{"formula": "B33 HfPt", "sg": "Cmcm, orthorhombic", "case": "face: (0 1 0), rich: Pt", "xc": "r2SCAN", "(010) surface energy γ for the lowest-energy termination at the platinum-rich limit [J/m^2]": 1.85, "work function of the most stable (010) termination in the Pt-rich limit [eV]": 4.10}